First-principles data

| crystal | case | theory | remark | isotropic 177Hf hyperfine parameter at the most spin-polarized atom in charge state 0 [MHz] |
|---|---|---|---|---|
| O vacancy with added H near the interface of monoclinic HfO2(001) on amorphous SiO2 | d_int = 0.6 Å (in a-SiO2, from interface #1) | HSE | one site in one model; this method missed its lab check | -27.4 |